Simulation summary

Formula  Space group  Theory  r²SCAN bandgap Eg with SOC [eV]
monoclinic GeAs  C2/m  r2SCAN with spin-orbit coupling  0.67
MgNiGe  Pnma, #62  r2SCAN with spin-orbit coupling  0.00
rock-salt scandium monoantimonide  Fm-3m, #225  r2SCAN with spin-orbit coupling  0.00
TaRhGe  Pnma  r2SCAN with spin-orbit coupling  0.00